Q: What does r²SCAN+U+rVV10 shifted to the HSE06 gap give for trigonal NaAgMnBr6 [P312]?
A: The calculated absorption onset relative to the band gap is 0.10 eV, the direct absorption edge (α = 10 μm⁻¹) is 0.76 eV, the direct optical absorption coefficient α at λ = 589 nm is 34 per μm and the photovoltaic efficiency limit of a 0.5 μm film from direct optical transitions is 19.1 %.

Q: What does r²SCAN+rVV10 shifted to the HSE06 gap give for Rb4Sc3PuTe8 [R-3m]?
A: The calculated absorption onset relative to the band gap is 0.40 eV, the direct absorption edge (α = 10 μm⁻¹) is 2.38 eV, the direct optical absorption coefficient α at λ = 589 nm is 2.5 per μm and the photovoltaic efficiency limit of a 0.5 μm film from direct optical transitions is 20.5 %.

Task: estimate the r²SCAN shifted to the HSE06 gap result for Sc2S3 [R-3].
Answer: calculated absorption onset relative to the band gap 0.48 eV, direct absorption edge (α = 10 μm⁻¹) 3.10 eV, direct optical absorption coefficient α at λ = 589 nm 0.00 per μm and photovoltaic efficiency limit of a 0.5 μm film from direct optical transitions 4.8 %

Task: estimate the r²SCAN shifted to the HSE06 gap result for monoclinic Na5RuO5 [C2/m].
Answer: calculated absorption onset relative to the band gap 1.05 eV, direct absorption edge (α = 10 μm⁻¹) 2.87 eV, direct optical absorption coefficient α at λ = 589 nm 0.083 per μm and photovoltaic efficiency limit of a 0.5 μm film from direct optical transitions 8.7 %

Q: What does r²SCAN shifted to the HSE06 gap give for BaBe2As2 [I4/mmm]?
A: The calculated absorption onset relative to the band gap is 0.13 eV, the direct absorption edge (α = 10 μm⁻¹) is 2.69 eV, the direct optical absorption coefficient α at λ = 589 nm is 3.8 per μm and the photovoltaic efficiency limit of a 0.5 μm film from direct optical transitions is 19.9 %.

Q: What does r²SCAN shifted to the HSE06 gap give for trigonal TlCrTeO6 [P-31c]?
A: The calculated absorption onset relative to the band gap is 0.23 eV, the direct absorption edge (α = 10 μm⁻¹) is 3.30 eV, the direct optical absorption coefficient α at λ = 589 nm is 1.8 per μm and the photovoltaic efficiency limit of a 0.5 μm film from direct optical transitions is 21.5 %.

Q: What does r²SCAN shifted to the HSE06 gap give for orthorhombic La3CuO2Se3 [Pnma]?
A: The calculated absorption onset relative to the band gap is 0.39 eV, the direct absorption edge (α = 10 μm⁻¹) is 2.95 eV, the direct optical absorption coefficient α at λ = 589 nm is 4.1 per μm and the photovoltaic efficiency limit of a 0.5 μm film from direct optical transitions is 20.6 %.

Q: What does r²SCAN+rVV10 shifted to the HSE06 gap give for YCuSnTe3 [Pnma]?
A: The calculated absorption onset relative to the band gap is 0.57 eV, the direct absorption edge (α = 10 μm⁻¹) is 2.02 eV, the direct optical absorption coefficient α at λ = 589 nm is 12 per μm and the photovoltaic efficiency limit of a 0.5 μm film from direct optical transitions is 17.3 %.

Task: estimate the r²SCAN+U shifted to the HSE06 gap result for orthorhombic Ba4Fe2PtO10 [Cmce].
Answer: calculated absorption onset relative to the band gap 0.02 eV, direct absorption edge (α = 10 μm⁻¹) 0.99 eV and photovoltaic efficiency limit of a 0.5 μm film from direct optical transitions 30.0 %

Q: What does r²SCAN shifted to the HSE06 gap give for orthorhombic EuSbO2Br [Cmcm]?
A: The calculated absorption onset relative to the band gap is 0.08 eV, the direct absorption edge (α = 10 μm⁻¹) is 3.33 eV, the direct optical absorption coefficient α at λ = 589 nm is 0.00 per μm and the photovoltaic efficiency limit of a 0.5 μm film from direct optical transitions is 14.2 %.

Task: estimate the r²SCAN+rVV10 shifted to the HSE06 gap result for monoclinic GaUCl6 [C2/m].
Answer: calculated absorption onset relative to the band gap 0.04 eV, direct absorption edge (α = 10 μm⁻¹) 2.45 eV, direct optical absorption coefficient α at λ = 589 nm 0.00 per μm and photovoltaic efficiency limit of a 0.5 μm film from direct optical transitions 16.4 %

Q: What does r²SCAN+rVV10 shifted to the HSE06 gap give for tetragonal ordered AlSb0.5P0.5 [I-42d]?
A: The calculated absorption onset relative to the band gap is 1.04 eV, the direct absorption edge (α = 10 μm⁻¹) is 3.28 eV, the direct optical absorption coefficient α at λ = 589 nm is 0.011 per μm and the photovoltaic efficiency limit of a 0.5 μm film from direct optical transitions is 4.5 %.

Q: What does r²SCAN+U shifted to the HSE06 gap give for monoclinic Ca3CoIrO6 [C2/c]?
A: The calculated absorption onset relative to the band gap is 0.03 eV, the direct absorption edge (α = 10 μm⁻¹) is 1.82 eV, the direct optical absorption coefficient α at λ = 589 nm is 7.3 per μm and the photovoltaic efficiency limit of a 0.5 μm film from direct optical transitions is 23.8 %.

Q: What does r²SCAN shifted to the HSE06 gap with spin–orbit coupling give for rhombohedral Na4CdU3N8 [R-3m]?
A: The calculated absorption onset relative to the band gap is 0.10 eV, the direct absorption edge (α = 10 μm⁻¹) is 3.04 eV, the direct optical absorption coefficient α at λ = 589 nm is 0.00 per μm and the photovoltaic efficiency limit of a 0.5 μm film from direct optical transitions is 18.3 %.

Task: estimate the r²SCAN+U shifted to the HSE06 gap result for orthorhombic Pr3MoO7 [P2_12_12_1] (remark: 4f levels left out).
Answer: calculated absorption onset relative to the band gap 0.17 eV, direct absorption edge (α = 10 μm⁻¹) 3.47 eV, direct optical absorption coefficient α at λ = 589 nm 0.00 per μm and photovoltaic efficiency limit of a 0.5 μm film from direct optical transitions 9.8 %

Task: estimate the r²SCAN shifted to the HSE06 gap with spin–orbit coupling result for hexagonal PbAt2 [P6_3mc].
Answer: calculated absorption onset relative to the band gap 0.10 eV, direct absorption edge (α = 10 μm⁻¹) 1.61 eV, direct optical absorption coefficient α at λ = 589 nm 18 per μm and photovoltaic efficiency limit of a 0.5 μm film from direct optical transitions 25.1 %